Q: What does optPBE-vdW give for dithallium selenide [P$\bar{3}$m1] (using the In$_{2}$Se cell parameters)?
A: The K$_{0}$ is 34 GPa.

Q: What does evGW0@r2SCAN give for titanium nitride bromide [R$\bar{3}$m] (under biaxial strain of -0.75% in the (0001) plane)?
A: The calculated energy band gap is 1.8 eV.

Task: estimate the rVV10 result for C$_{2}$H$_{4}$S$_{2}$ [Pna2$_{1}$] (under an applied pressure of 3 GPa).
Answer: atomic volume 11 Å^3/atom

Task: estimate the HSE06 hybrid DFT result for Sc$_{3}$Ni$_{2}$Hg [P4/mmm].
Answer: atomic volume 18 Å^3/atom

Task: estimate the DFT (PBEsol) result for Cu2ZnSiS3Te [P1].
Answer: atomic volume 20 Å^3/atom

Task: estimate the r2SCAN+D3(BJ) result for Ti$_{4}$AlN$_{3}$ [P6$_{3}$/mmc].
Answer: formation energy per atom -1.7 eV atom⁻¹

Q: What does optB88-vdW give for a nanosheet of MoReS$_{4}$ (strained +3% along both in-plane axes)?
A: The mean density of states in a window of roughly ±0.2 eV centred on E$_{F}$ is 0.503 states/eV per atom, the strain energy per atom is 12.47 meV atom⁻¹ and the average in-plane stress σ$_{2D}$ (+ tensile, − compressive) is 2.194 N/m.

Task: estimate the DFT-LDA result for C3IN [P21/m] (at 3 GPa) (remark: doubtful).
Answer: hole conductivity effective mass (directional harmonic mean) 3.105 m_e

Q: What does DFT (PBEsol) give for KMn$_{2}$F$_{7}$ [Cmmm]?
A: The formation energy per atom is -2.5 eV atom⁻¹.

Q: What does DFT-LDA give for SbNi$_{2}$GaO$_{6}$ [R3]?
A: The magnetization M is 0.0 μB/atom.

Q: What does rev-vdW-DF2 give for WTiMo2Te8 [Imm2]?
A: The calculated energy band gap is 0.0 eV.

Q: What does HSE12 give for Ba₂EuSb₂ [P-3m1]?
A: The atomic volume is 42 Å^3/atom.